{"compound": "cubic RaEuHfZrO6", "space_group": "F-43m", "method": "DFT-r2SCAN", "saturation magnetic polarisation Js [T]": 0.56}
{"compound": "Ca2WMoO6", "space_group": "C2/m", "method": "r²SCAN+U", "saturation magnetic polarisation Js [T]": 0.19}
{"compound": "cubic CuTi2Se4", "space_group": "Fd-3m", "method": "DFT-r2SCAN", "saturation magnetic polarisation Js [T]": 0.077, "Fermi-level spin polarization [%]": 88}
{"compound": "Cr2CoGe", "space_group": "F-43m", "method": "DFT-r2SCAN", "saturation magnetic polarisation Js [T]": 0.24, "Fermi-level spin polarization [%]": 88}